formula  symmetry  system  observed  theory  remark  net magnetization [μB/atom]
nickel (Ni)  -  (311) facet, 9.4 Å film  -  PBE  -  0.66
triclinic W2CuNa2O8  P-1  -  -  r2SCAN  -  0.08
Ni2TlS2  -  (101) film, about 7 Å thick, with O for the outermost S  -  PBEsol  -  0.11
tetragonal monostrontium ruthenate (SrRuO3)  I4/mcm  -  SrRuO3 (orthorhombic perovskite, Pnma): saturation moment per atom = 0.28 μB  RPBE  -  0.33
Al2Co  P-3m1  -  -  AM05  -  0.09
tetragonal AlCuCoMn  P4mm  (110) facet, 6.3 Å film  -  PBE  not the ground state  1.16
rutile vanadium(IV) oxide  P42/mnm  (100) facet, 6.8 Å film  -  r2SCAN+rVV10  -  0.33
monoclinic WMoTi2C2N2  Pm  -  -  PBE  -  0.20